Simulation summary

r2SCAN on r2SCAN+rVV10 geometries predicts that a surface Rh atom (bonded to 9 Rh, and to B of the adsorbate; level with the adsorbate-free surface's top heavy atom; one of 2 alike) beside reacted BCl3 (split into BCl2 (on Rh) and Cl (on Rh)) on adsorbate-free Rh (111) facet (1.01 nm⁻² coverage) (remark: other products may be lower) has a Bader charge of Rh (ground state) of -0.13 e, a Bader charge of Rh (with the core hole, counting its charge) of -0.23 e and a range of the initial-state Rh 3d5/2 shifts over the like atoms (highest less lowest) of 0.09 eV.